First-principles data

formula & space group & theory & remark & result & experiment \\
\hline
SrLaAs2O8 & #82 & DFT-r2SCAN & - & net spin moment 0.08 μB per atom & - \\
MoMn4Ru & F-43m & DFT-r2SCAN & - & average Bader volume of Mo 15.9 Å3; average Bader volume of Mn 11.4 Å3; average Bader volume of Ru 17.8 Å3 & - \\
Mg5Pd6Ga & Immm & DFT-r2SCAN & - & reflectance (λ = 450 nm) 47 %; reflectance (λ = 550 nm) 59 %; reflectance (λ = 633 nm) 71 %; reflectance (λ = 650 nm) 73 % & - \\
ScNbRh6 & Fm-3m & DFT-r2SCAN & - & Sc 3d orbital occupancy per atom 1.8; normalized first moment of the occupied Sc 3d projected density of states about E_F -2.56 eV; Nb 4d orbital occupancy per atom 4.0; normalized first moment of the occupied Nb 4d projected density of states about E_F -2.93 eV; Rh 4d orbital occupancy per atom 8.2; normalized first moment of the occupied Rh 4d projected density of states about E_F -2.70 eV & - \\
iron(II) sulfite & #148 & DFT-HSE06 & - & calculated smallest direct gap 4.06 eV & - \\
RaSeF & #12 & r2SCAN+rVV10 & - & mean atoms-in-molecules (AIM) charge on Ra 1.62 e; mean atoms-in-molecules (AIM) charge on Se -0.75 e; mean atoms-in-molecules (AIM) charge on F -0.88 e & - \\
indium(I) selenide & #194 & r2SCAN+rVV10 & - & In 5s orbital occupancy per atom 1.4; normalized first moment of the occupied In 5s projected density of states about E_F -5.04 eV; In 5p orbital occupancy per atom 1.5; Se 4p orbital occupancy per atom 4.4; normalized first moment of the occupied Se 4p projected density of states about E_F -3.92 eV & - \\
LiMn2O10P2 & #1 & r2SCAN+U & - & average Bader volume of Li 3.1 Å3; average Bader volume of Mn 6.5 Å3; average Bader volume of P 2.7 Å3; average Bader volume of O 13.7 Å3 & - \\
CaPo & Fm-3m & r2SCAN+rVV10 & - & average Bader volume of Ca 15.3 Å3; average Bader volume of Po 53.4 Å3 & - \\
PtTiHf2 & #123 & DFT-r2SCAN & - & absorption cross section per particle volume (C_abs/V) for a small sphere immersed in water, 400 to 700 nm 19 μm²/μm³; absorption cross section per particle volume (C_abs/V) for a small sphere immersed in water, 700 to 1350 nm 4.5 μm²/μm³ & - \\
vesignieite (BaCu3V2O10H2) & #12 & DFT-r2SCAN & - & ρ 4.69 g cm⁻³ & BaCu3V2O10H2 (vesignieite): density = 4.604 g/cm³ (single crystal, observed specific gravity) \\
CuMnCaAs2 & #119 & DFT-r2SCAN & - & As 4p orbital occupancy per atom 4.4; normalized first moment of the occupied As 4p projected density of states about E_F -3.40 eV & - \\
Zr2RhTe4 & #12 & r2SCAN+rVV10 & - & average Bader volume of Rh 17.8 Å3; average Bader volume of Zr 15.4 Å3; average Bader volume of Te 31.8 Å3 & - \\
InPd5Mg6 & #71 & DFT-r2SCAN & - & real part of the relative permittivity at 633 nm -11; Im(ε) at 633 nm 6.6 & - \\
ZnPbCs2O4 & #82 & DFT-r2SCAN & - & mean atoms-in-molecules (AIM) charge on Cs 0.84 e; mean atoms-in-molecules (AIM) charge on Pb 1.86 e; mean atoms-in-molecules (AIM) charge on Zn 1.31 e; mean atoms-in-molecules (AIM) charge on O -1.21 e & - \\
C24H22FeN4O2 & #2 & r2SCAN+rVV10 & - & electric field gradient V_zz at Fe 11.6 ×10²¹ V/m²; EFG asymmetry parameter η at the Fe site 0.15; electric field gradient V_zz at O -14.9 ×10²¹ V/m²; EFG asymmetry parameter η at the O site 0.26; magnitude of the O quadrupole coupling constant 9.22 MHz; highest NQR transition frequency for O 2.73 MHz & - \\
ordered Ba0.25Sr0.75Al2 & #160 & DFT-r2SCAN & metallic, and in good metals electrons carry most of the heat & Pugh ratio (K/G) 1.32; longitudinal speed of sound 5.29 km/s; transverse elastic wave velocity v_t 3.24 km/s; Debye-averaged speed of sound 3.58 km/s; Debye temperature (Θ_D) 369 K; minimal lattice thermal conductivity (k_min) 0.79 W/(m·K) & - \\
ScCoNiAl & F-43m & DFT-r2SCAN & metallic, and in good metals electrons carry most of the heat & Pugh ratio (K/G) 1.61; longitudinal speed of sound 6.50 km/s; transverse elastic wave velocity v_t 3.79 km/s; Debye-averaged speed of sound 4.20 km/s; Debye temperature (Θ_D) 524 K; minimal lattice thermal conductivity (k_min) 1.4 W/(m·K) & - \\
ordered MnCoNiIn0.5Ga0.5 & #115 & DFT-r2SCAN & - & real part of the relative permittivity at 633 nm -0.32; Im(ε) at 633 nm 23 & - \\
CeAuSiH & P-3m1 & DFT-r2SCAN & - & size of the spin moment per cerium atom with spin-orbit interaction included 0.92 μ_B & - \\
PtPd3Sc & #12 & DFT-r2SCAN & - & absorption cross section per particle volume (C_abs/V) for a small sphere immersed in water, 400 to 700 nm 13 μm²/μm³; absorption cross section per particle volume (C_abs/V) for a small sphere immersed in water, 700 to 1350 nm 5.0 μm²/μm³ & - \\
InPt3Mg2 & #65 & DFT-r2SCAN & - & mean atomic volume 16.2 Å3/atom & - \\
C13H14O2 & #4 & r2SCAN+rVV10 shifted to the HSE06 gap & - & direct absorption onset at α = 1 μm⁻¹ 3.73 eV; calculated onset–gap separation (E_onset − E_gap) 0.00 eV; direct absorption onset at α = 10 μm⁻¹ 3.74 eV; absorption coefficient at 589 nm from direct transitions 0.00 per μm; ideal solar conversion efficiency of a 0.5 micron thick PV cell without phonon-assisted absorption 0.5 % & - \\
GaNi12Fe3 & #123 & DFT-r2SCAN & - & Fe 3d orbital occupancy per atom 6.6; normalized first moment of the occupied Fe 3d projected density of states about E_F -3.78 eV; Ni 3d orbital occupancy per atom 8.8; normalized first moment of the occupied Ni 3d projected density of states about E_F -2.38 eV; Ga 4s orbital occupancy per atom 1.3; normalized first moment of the occupied Ga 4s projected density of states about E_F -7.64 eV & - \\
RuLa2BaO7 & #14 & r2SCAN shifted to the HSE06 gap & - & calculated onset–gap separation (E_onset − E_gap) 0.02 eV; direct absorption onset at α = 10 μm⁻¹ 1.35 eV; absorption coefficient at 589 nm from direct transitions 12 per μm; ideal solar conversion efficiency of a 0.5 micron thick PV cell without phonon-assisted absorption 29.4 % & - \\
LiLaPt2Ge2 & P-3m1 & DFT-HSE06 & - & calculated energy gap 0.00 eV & - \\
B2 strontium sulfide & - & r2SCAN shifted to the HSE06 gap & - & direct absorption onset at α = 10 μm⁻¹ 3.41 eV; absorption coefficient at 589 nm from direct transitions 0.00 per μm; ideal solar conversion efficiency of a 0.5 micron thick PV cell without phonon-assisted absorption 3.1 % & - \\
Ga4Au3Ca & #123 & DFT-r2SCAN & - & mean atomic volume 19.9 Å3/atom & - \\
Mg30MnSnO32 & P4/mmm & DFT-HSE06 & - & largest sphere-integrated Mn moment magnitude 4.02 μ_B & - \\
La2Pt4SbAs3 & P-4m2 & DFT-r2SCAN & - & E_form -0.97 eV atom⁻¹ & - \\
Co2SrN2 & #72 & DFT-HSE06 & - & largest sphere-integrated Co moment magnitude 1.86 μ_B & - \\
Sn2BaCl6 & #12 & r2SCAN+rVV10 & - & electron effective mass 0.63 m0 & - \\